Computed values

- SnB2O3F2 (P31m), sheet, 5 layers: rVV10 cleavage energy 2.98 J/m^2
- Mo2SeTe3 (Pm), sheet, 3 layers: rVV10 cleavage energy 0.44 J/m^2
- trigonal ordered Ga0.5Al0.5Se0.5S0.5 (P-3m1), 2D slab, 2-layer: MACE-MPA-0+D3(BJ) (machine-learned potential) cleavage energy 0.37 J/m^2
- rhombohedral MgBi2Te4 (R-3m), 2D slab, 2-layer: rVV10 cleavage energy 0.42 J/m^2
- monoclinic TaSnPtS6 (Cm), 2D slab, 1-layer slab: r2SCAN+rVV10 cleavage energy 0.31 J/m^2
- rhombohedral ordered In0.875Ga0.125Se (R3m), 2D slab, 2-layer: r2SCAN+D3(BJ) cleavage energy 0.28 J/m^2
- orthorhombic AuInTe2 (Pccm), 2D slab, 2-layer: rVV10 cleavage energy 0.41 J/m^2
- monoclinic NbSnSe4 (C2/m), 2D slab, 2-layer: optB88-vdW (remark: doubtful: the cells may differ in a second way, such as a distortion that only some of them made, so their differences needn't come from the stated change) cleavage energy 0.38 J/m^2
- MnS6F2 (C2/m), sheet, 2 layers: r2SCAN+rVV10 (remark: not the ground state) cleavage energy 0.41 J/m^2
- rhombohedral SrMgBiI (R-3m), 2D slab, 2-layer: r2SCAN+D3(BJ) cleavage energy 0.17 J/m^2
- Nb2Mo3S7Se3 (Cm), sheet, 2 layers: rVV10 cleavage energy 0.50 J/m^2
- monoclinic ZrPt2S2Se4 (Cm), 2D slab, 1-layer slab: r2SCAN+D3(BJ) cleavage energy 0.40 J/m^2